Simulation summary

compound & system & theory & remark & minimum N–Ta bond length [Å] & max. N-Ta bond distance [Å] & surface–adsorbate N–Ti bond length [Å] \\
\hline
bare cubic TaN(100), distorted & surface N atom (bonded to 5 Ta, and to Ti of the adsorbate; 0.6 Å below the adsorbate-free surface's top heavy atom) beside intact adsorbed TiCl4, coverage 0.65 per nm² & r²SCAN+rVV10 & the thin slab distorts; the surface is metastable, as it has a lower form & 2.20 & 2.25 & 2.03 \\